{"compound": "film of Cr(110) [Im-3m] on GaSb(110) [F-43m]", "method": "r2SCAN+rVV10", "remark": "this method failed a lab check: work of separation", "ideal work of separation [J m⁻²]": 2.37}
{"compound": "film of KH(100) [Fm-3m] on Ta3N5(001) [Cmcm]", "method": "r2SCAN+rVV10", "ideal work of separation [J m⁻²]": 1.43, "shortest nearest-neighbour distance across the interface [Å]": 1.84, "interface dipole potential [eV]": -2.17}
{"compound": "4H SiC(10-10) on P42/mnm TiO2(110)", "method": "r2SCAN+rVV10", "ideal work of separation [J m⁻²]": 1.54, "shortest nearest-neighbour distance across the interface [Å]": 1.47, "interface dipole potential [eV]": 0.171}
{"compound": "Fm-3m LiCl(100) on I4/mcm KInTe2(100), fit 2", "method": "r2SCAN+rVV10", "ideal work of separation [J m⁻²]": 0.174, "shortest nearest-neighbour distance across the interface [Å]": 3.05, "interface dipole potential [eV]": -0.182}
{"compound": "film of BaNiF6(11-20) [R-3m] on SrNiF6(11-20) [R-3m]", "method": "r2SCAN+rVV10", "ideal work of separation [J m⁻²]": 0.802, "shortest nearest-neighbour distance across the interface [Å]": 2.68, "interface dipole potential [eV]": -0.262}
{"compound": "film of LuVO4(100) [I41/amd] on ThSiO4(100) [I41/amd]", "method": "r2SCAN+rVV10", "ideal work of separation [J m⁻²]": 1.95, "shortest nearest-neighbour distance across the interface [Å]": 2.21, "interface dipole potential [eV]": 0.353}
{"compound": "film of CuAl(10-1) [C2/m] on ZnS(110) [F-43m]", "method": "r2SCAN+rVV10", "remark": "this method failed a lab check: work of separation", "ideal work of separation [J m⁻²]": 0.964}
{"compound": "P-3m1 Mg3Sb2(0001) on P63/mmc K3Bi(10-10), fit 2", "method": "r2SCAN+rVV10", "ideal work of separation [J m⁻²]": 0.522, "shortest nearest-neighbour distance across the interface [Å]": 2.78, "interface dipole potential [eV]": 1.20}
{"compound": "film of Y2C(0001) [R-3m] on CuS(0001) [P63/mmc]", "method": "r2SCAN+rVV10", "ideal work of separation [J m⁻²]": 5.19, "shortest nearest-neighbour distance across the interface [Å]": 2.74, "work function of Y2C minus that of CuS [eV]": 0.0935}
{"compound": "film of AgCl(100) [Fm-3m] on Sb2Se3(100) [Pnma]", "method": "r2SCAN+rVV10", "ideal work of separation [J m⁻²]": 0.411, "shortest nearest-neighbour distance across the interface [Å]": 2.63, "interface dipole potential [eV]": 0.721}
{"compound": "Fm-3m Ir(111) on P4/mmm NbIr(100), fit 3", "method": "r2SCAN+rVV10", "ideal work of separation [J m⁻²]": 5.09, "shortest nearest-neighbour distance across the interface [Å]": 2.50, "work function of Ir minus that of NbIr [eV]": 1.75}
{"compound": "P21/c La2Si2O7(011) on Pm-3m LaAlO3(110)", "method": "r2SCAN+rVV10", "ideal work of separation [J m⁻²]": 1.22, "shortest nearest-neighbour distance across the interface [Å]": 1.87, "interface dipole potential [eV]": -3.42}
{"compound": "Fm-3m LiCl(100) on Fm-3m LiI(110)", "method": "r2SCAN+rVV10", "ideal work of separation [J m⁻²]": 0.225, "shortest nearest-neighbour distance across the interface [Å]": 2.50, "interface dipole potential [eV]": -0.868}
{"compound": "film of BaS(100) [Fm-3m] on PbSe(100) [Fm-3m], fit 2", "method": "r2SCAN+rVV10", "ideal work of separation [J m⁻²]": 0.442, "shortest nearest-neighbour distance across the interface [Å]": 2.86, "interface dipole potential [eV]": -0.928}
{"compound": "Au(111) coating on Pb-terminated PbTiO3(100)", "method": "r2SCAN+rVV10", "remark": "this method failed a lab check: a work of adhesion's change between two substrates", "ideal work of separation [J m⁻²]": 0.680, "work of adhesion (capped at twice the metal surface energy) [J m⁻²]": 0.684, "angle of contact [deg]": 116}
{"compound": "film of MgF2(100) [P42/mnm] on Sc2Se3(001) [Fddd]", "method": "r2SCAN+rVV10", "ideal work of separation [J m⁻²]": 0.687, "shortest nearest-neighbour distance across the interface [Å]": 1.99, "interface dipole potential [eV]": -0.664}
{"compound": "film of Rb2Te(111) [Fm-3m] on SrMg2N2(0001) [P-3m1]", "method": "r2SCAN+rVV10", "ideal work of separation [J m⁻²]": 0.301, "shortest nearest-neighbour distance across the interface [Å]": 3.08, "interface dipole potential [eV]": -1.49}
{"compound": "film of GaSe(0001) [P-6m2] on Si3N4(0001) [P63/m]", "method": "r2SCAN+rVV10", "ideal work of separation [J m⁻²]": 0.413, "shortest nearest-neighbour distance across the interface [Å]": 2.73, "interface dipole potential [eV]": -1.43}
{"compound": "film of TiO2(101) [I41/amd] on La2Hf2O7(110) [Fd-3m]", "method": "r2SCAN+rVV10", "ideal work of separation [J m⁻²]": 1.15, "shortest nearest-neighbour distance across the interface [Å]": 1.86, "interface dipole potential [eV]": 1.66}
{"compound": "film of Cu2O(111) [Pn-3m] on MgGeP2(100) [I-42d]", "method": "r2SCAN+rVV10", "ideal work of separation [J m⁻²]": 1.57, "shortest nearest-neighbour distance across the interface [Å]": 2.01, "interface dipole potential [eV]": -0.242}
{"compound": "film of MnAs(10-10) [P63/mmc] on ZnS(100) [F-43m]", "method": "r2SCAN+rVV10", "remark": "this method failed a lab check: work of separation", "ideal work of separation [J m⁻²]": 1.16}
{"compound": "film of NaCl(100) [Fm-3m] on Al4C3(0001) [R-3m]", "method": "r2SCAN+rVV10", "ideal work of separation [J m⁻²]": 0.310, "shortest nearest-neighbour distance across the interface [Å]": 2.84, "interface dipole potential [eV]": -0.399}
{"compound": "film of AlSb(110) [F-43m] on KErTe2(10-14) [R-3m]", "method": "r2SCAN+rVV10", "ideal work of separation [J m⁻²]": 0.548, "shortest nearest-neighbour distance across the interface [Å]": 2.74, "interface dipole potential [eV]": 1.10}
{"compound": "P63/mmc PdTe(10-10) on C2/m Ga2O3(100)", "method": "r2SCAN+rVV10", "remark": "this method failed a lab check: work of separation", "ideal work of separation [J m⁻²]": 0.320}
{"compound": "Fm-3m LiCl(100) on Ama2 Sr2SnS4(100)", "method": "r2SCAN+rVV10", "ideal work of separation [J m⁻²]": 0.363, "shortest nearest-neighbour distance across the interface [Å]": 2.42, "interface dipole potential [eV]": 0.298}
{"compound": "P42/mnm MgF2(101) on Pnma LaGaO3(110), fit 3", "method": "r2SCAN+rVV10", "ideal work of separation [J m⁻²]": 1.25, "shortest nearest-neighbour distance across the interface [Å]": 1.98, "interface dipole potential [eV]": 1.24}
{"compound": "film of NiSi2(111) [Fm-3m] on ZnS(111)B [F-43m], fit 3", "method": "r2SCAN+rVV10", "remark": "this method failed a lab check: work of separation", "ideal work of separation [J m⁻²]": 1.04}
{"compound": "film of Pt(111) [Fm-3m] on TaN(10-10) [P-6m2]", "method": "r2SCAN+rVV10", "ideal work of separation [J m⁻²]": 2.80, "shortest nearest-neighbour distance across the interface [Å]": 2.05, "work function of Pt minus that of TaN [eV]": 0.291}
{"compound": "Fd-3m TiW(100) [bcc (100)] on Fm-3m MgO(100)", "method": "r2SCAN+rVV10", "remark": "this method failed a lab check: work of separation", "ideal work of separation [J m⁻²]": 1.03}
{"compound": "film of Na2Te(111) [Fm-3m] on BaS(100) [Fm-3m]", "method": "r2SCAN+rVV10", "ideal work of separation [J m⁻²]": 0.484, "shortest nearest-neighbour distance across the interface [Å]": 2.76, "interface dipole potential [eV]": 0.242}
{"compound": "Fd-3m PrPt2(110) on F-43m AlSb(110)", "method": "r2SCAN+rVV10", "remark": "this method failed a lab check: work of separation", "ideal work of separation [J m⁻²]": 2.02}
{"compound": "film of Cu2GeTe3(121) [Imm2] on Li3Sb(111) [Fm-3m]", "method": "r2SCAN+rVV10", "remark": "this method failed a lab check: work of separation", "ideal work of separation [J m⁻²]": 0.691}